First-principles data

Calculations on interstitial P in Ta (Im-3m) with RPBE (remark: not checked against measurements) yield a ΔE$_{f}$ relative to the most stable P site of 0.50 eV.

Calculations on off-center P on the V site in vanadium disilicide (P6$_{2}$22, #180) with RPBE (remark: not checked against measurements) yield an E$_{f}$ − E$_{f}$,min for P sites, V-rich limit bounded by zero native defect formation energy of 5.28 eV, an E$_{f}$ − E$_{f}$,min for P sites, Si-rich limit bounded by zero native defect formation energy of 0.42 eV and a formation energy relative to the most stable P site, at the midpoint of the chemical potential range of 2.85 eV.

With r2SCAN meta-GGA, we obtain for interstitial P in Mo3Si (Pm-3n) (remark: not checked against measurements; a host atom left its site as it relaxed) an E$_{f}$ − E$_{f}$,min for P sites, Mo-rich limit bounded by zero native defect formation energy of 6.99 eV, an E$_{f}$ − E$_{f}$,min for P sites, Si-rich limit bounded by zero native defect formation energy of 4.66 eV and a formation energy relative to the most stable P site, at the midpoint of the chemical potential range of 5.53 eV.

Calculations on off-center P on the Zr site in zirconium disilicide (Cmcm, #63) with RPBE (remark: not checked against measurements) yield an E$_{f}$ − E$_{f}$,min for P sites, Zr-rich limit bounded by zero native defect formation energy of 4.42 eV, an E$_{f}$ − E$_{f}$,min for P sites, Si-rich limit bounded by zero native defect formation energy of 0.00 eV and a formation energy relative to the most stable P site, at the midpoint of the chemical potential range of 2.21 eV.